Compound; Symmetry; Case; Theory; Result
Ag2HgSiSeS3; Cm; gap: HSE06, wavelength: 589, thickness: 500; an independent-particle absorption spectrum (r²SCAN, shifted to HSE06's gap); "computed blueshift of the optical absorption onset from the electronic band gap 0.26 eV; refractive index n (λ = 589 nm) 2.85; Δn at 589 nm 0.150"
LaCu6Si2; P4/mmm; -; r²SCAN; ΔE_f -0.29 eV/atom
SmAgAs2; Pnma; (211) surface; r²SCAN; surface formation energy 0.98 J/m2
RbBiSiS4; P21/c; -; r²SCAN; computed band gap E_g 2.37 eV
yttrium silver chromium oxide YAgCr2O8; I-4m2; -; r²SCAN+U; bulk modulus 98 GPa
intermetallic Ho6Cu16Al7; Fm-3m; -; r²SCAN; ΔE_f -0.41 eV/atom
Al8SiO14; Pmc2_1; -; r²SCAN+rVV10; V/N 11.2 A^3/atom
BaZnSiO4; P6_3; -; r²SCAN+rVV10; "density ρ 4.76 g cm⁻³; formation energy with respect to competing phases 14 meV/atom; E_coh per atom 5.71 eV/atom"